We ran r2SCAN+rVV10 on r2SCAN geometries on cleavage fracture on a (100) plane decorated with Al_Ti substitutional defects in cubic TiN [Fm$\bar{3}$m] (2.79 Al per nm² or 1 per 4 primitive cells of the plane, neutral cell, cut between atomic planes 2.12 Å apart, with Ti and N outermost on both sides) (remark: not checked against measurements) and found that its change in the rigid work of separation per Al atom (from the pure crystal's) is -0.07 eV, its peak traction (in rigid separation, estimated at r2SCAN's peak opening) is 33.8 GPa and its relative change in the peak traction (from the pure crystal's, estimated at r2SCAN's peak opening) is -0.5 %.
We ran r2SCAN ΔSCF on an In atom (neighbours O at 2.04, 2.05, 2.10, 2.13 and 2.22 Å; nearest metal In at 3.12 Å) in amorphous In-Zn oxide (In:Zn = 2:1) (defect-free, quenched sample 8) (remark: not checked against measurements; a learned potential made the glass) and found that its core-level In 3d binding-energy shift (relative to its element's mean in the defect-free film) is 0.34 eV.
We ran transition-state theory on PBEsol on a single vanadium atom on the (111) face of palladium (remark: the same calculation in r2SCAN+rVV10 missed its lab check on barriers; functionals disagree on its spin) and found that its rate per path of hopping in the easiest direction (25 °C) is 2e+09 s⁻¹, its rate per path of hopping in the easiest direction (100 °C) is 9.6e+09 s⁻¹, its rate per path of hopping in the easiest direction (250 °C) is 5.8e+10 s⁻¹ and its rate per path of hopping in the easiest direction (400 °C) is 1.6e+11 s⁻¹.
We ran LDA on r2SCAN+rVV10 geometries on a polar Pca2_1 Hf$_{0.5}$Zr$_{0.5}$O$_{2}$(001) slab between the O faces of two IrO$_{2}$(100) electrodes shorted together (8 cation planes thick, ordered alloy, rutile IrO2 strained to fit the film, abrupt single-domain model, polarization counted from cubic fluorite, with 1/2 O added for each outermost cation at its top interface, polarized toward the top interface) (remark: the same calculation in HSE06 missed its lab check; an electrode reconstructed) and found that its electron barrier (interface that the polarization points away from) is 3.17 eV, its electron barrier (interface that the polarization points toward) is 3.84 eV, its hole barrier (interface that the polarization points away from) is 0.86 eV and its hole barrier (interface that the polarization points toward) is 0.19 eV.
We ran HSE06 ΔSCF on r2SCAN+rVV10 geometries on a Si atom (in Br3Si; bonded to 3 Br, and to O of the surface) of reacted SiBr4 (split into Br3Si (on O and Zr) and Br (on Zr)) on clean m-ZrO$_{2}$($\bar{1}$11) (coverage 0.75 per nm²) (remark: its lab check passed, but had no case like this; other products may be lower) and found that its core-level Si 2p3/2 binding energy (from the vacuum level of the adsorbate-free surface, calibrated to one measured line) is 108.64 eV.
We ran r2SCAN with a full core hole on an O atom (neighbours Zn at 1.90 Å (which has 4 O), Zn at 1.92 Å (4 O), Zn at 2.00 Å (3 O), Zn at 2.00 Å (4 O); 2.61 Å from the defect) at an O vacancy (charge 0; the missing O was bonded to 4 Zn; nearest metals Zn at 1.6 Å, Zn at 1.7 Å, Zn at 1.8 Å, Zn at 2.5 Å and In at 3.0 Å) in non-crystalline In-Zn oxide of metal composition In:Zn = 1:5 (1 eV broadening, energy scale calibrated to ZnO's measured peak) (remark: such values missed their lab check; a learned potential made the glass; it may ionize in a larger cell) and found that its onset of the O K-edge absorption (where the cross-section reaches 0.25 Mb) is 532.06 eV, its centroid of the O K-edge absorption (over 528 to 548 eV) is 538.72 eV, its peak energy of the O K-edge absorption (1st of 3 peaks) is 533.8 eV, its peak energy of the O K-edge absorption (2nd of 3 peaks) is 538.2 eV and its peak energy of the O K-edge absorption (3rd of 3 peaks) is 545.7 eV.
We ran r2SCAN with a full core hole on an O atom (neighbours In at 2.12 Å (which has 4 O), In at 2.15 Å (5 O), Zn at 2.15 Å (4 O); 2.22 Å from the defect) at an O vacancy (charge +2; the missing O was bonded to 1 In, 1 Ga and 1 Zn; nearest metals In at 1.8 Å, Zn at 2.1 Å, Ga at 2.5 Å, Zn at 2.8 Å and Zn at 3.1 Å) in InGaZnO$_{4}$ (amorphous, low density, 5.24 g/cm³) (1 eV broadening, energy scale calibrated to ZnO's measured peak) (remark: not checked against measurements; a learned potential made the glass; includes a lasting rearrangement of the glass) and found that its peak cross-section of the O K-edge absorption (1st of 3 peaks) is 1.03 Mb, its peak cross-section of the O K-edge absorption (2nd of 3 peaks) is 0.80 Mb and its peak cross-section of the O K-edge absorption (3rd of 3 peaks) is 0.49 Mb.
We ran one-shot HSE06 on r2SCAN+rVV10 orbitals and geometries on a vacuum-separated Hf$_{0.5}$Zr$_{0.5}$O$_{2}$ (101) slab containing 8 cation planes and constructed from the nonpolar orthorhombic structure (space group Pbcn) (indexed on a 4.9 × 5.7 × 5.2 Å cell, Hf and Zr in alternate planes, bare) (remark: not checked against measurements; it may have no barrier to the lower form; only metastable; the k-mesh can miss a band edge) and found that its ionisation energy (face with the lower vacuum level) is 7.58 eV, its electron affinity (face with the higher vacuum level) is 2.07 eV and its calculated band gap (counting any surface states) is 5.57 eV.